Computed values

Task: estimate the HSE06 with spin-orbit coupling result for Mg2Sn2As3P in C2, monoclinic.
Answer: difference between the direct and fundamental band gaps (HSE06+SOC) 0.00 eV and HSE06 band gap reduction due to spin-orbit coupling 0.06 eV

Q: What does r2SCAN+rVV10 give for BaScPt3 in P-3m1?
A: The total magnetic moment per atom is 0.00 μB per atom.